Simulation summary

Formula; System; Theory; Remark; Net Bader charge on the adsorbate [e]; Work function change on adsorption [eV]; Highest harmonic wavenumber of the adsorbate [cm-1]
BH2 adsorbed on Ir(211) precovered with hexafluoroacetylacetonate at 1.6 per nm²; 1.82 nm² cell, hfac: hexafluoroacetylacetonate; rev-vdW-DF2; an adsorbed state may be short-lived; 0.20; -0.04; 1769
Si3H8 adsorbate on RhSi(011) in the MnP structure type (axis setting b < a < c), Si-terminated and precovered with 10.1 F atoms per nm²; 1.58 nm² cell; rev-vdW-DF2; "the surface itself rearranges; the layer rearranges into a lower form than its reference; the layer has a lower arrangement that the search missed; may include a further rebuilding of the surface"; 0.31; -0.64; 2243